DFT results

r2SCAN predicts that hexagonal sodium palladium phosphide Na<sub>2</sub>PdP (P6<sub>3</sub>/mmc) has a shear elastic modulus of 21 GPa and an E-modulus of 53 GPa. r2SCAN predicts that CeMg2Ni8B (R-3m) has a shear elastic modulus of 72 GPa and an E-modulus of 188 GPa. r2SCAN gives CdZn3S4 (P-43m) a shear elastic modulus of 29 GPa and an E-modulus of 77 GPa. r2SCAN+rVV10 predicts that trigonal thallium bismuth sulfide Tl<sub>2</sub>Bi<sub>2</sub>S (P-3m1) has a shear elastic modulus of 10 GPa and an E-modulus of 26 GPa. r2SCAN gives tetragonal lithium thorium silicide LiThSi (I4/mmm) a shear elastic modulus of 38 GPa and an E-modulus of 88 GPa. r2SCAN+U predicts that CoRh2GeO6 (R3) has a shear elastic modulus of 92.6 GPa and an E-modulus of 244 GPa. r2SCAN+rVV10 predicts that hexagonal cesium chromium fluoride CsCrF<sub>4</sub> (P-62m) has a shear elastic modulus of 24 GPa and an E-modulus of 60 GPa. r2SCAN+rVV10 gives orthorhombic Mo1 O6 Te1 Zn1 (P2<sub>1</sub>2<sub>1</sub>2) a shear elastic modulus of 34 GPa and an E-modulus of 88 GPa.